[r2SCAN meta-GGA] Al2NiCu5 (space group Pn-3m) (remark: doubtful): energy of mixing ΔE_mix (reference states: Cu3Al and Ni3Al, both in space group Fm-3m) = -18.64 meV/atom